Calculated properties

crystal & case & method & shortest B-Ir distance [Å] & Bader charge of the B solute [e] & expansion normal to the boundary, relative to the clean one [Å] \\
\hline
B solute at the Ir Σ5(310)[001] STGB (fcc) & interstitial, 1.07 solute atoms per nm² & DFT (r2SCAN) & 2.07 & 0.38 & 0.04 \\